DFT results

Crystal & System & Theory & Remark & Number of contacts from film O to electrode Mo, normalized by interface area [per nm²] & Shortest contact distance between film O and electrode Mo atoms [Å] & Average O(film)–Mo(electrode) contact distance [Å] & Number of contacts from film W to electrode Mo, normalized by interface area [per nm²] & Shortest contact distance between film W and electrode Mo atoms [Å] & Average W(film)–Mo(electrode) contact distance [Å] \\
\hline
a shorted capacitor of polar (Pca21) Hf0.5Zr0.5O2 (001) between Mo(110) electrodes & 8 cation planes thick, ordered alloy, bcc Mo strained to fit the film, abrupt single-domain model, polarization counted from cubic fluorite, with W in place of all the outermost cations and 1 O added for each outermost cation at its top interface, polarized toward the top interface, at the interface that the polarization points toward & r2SCAN+rVV10 & not checked against measurements & 26.5 & 2.02 & 2.17 & 26.5 & 2.72 & 3.22 \\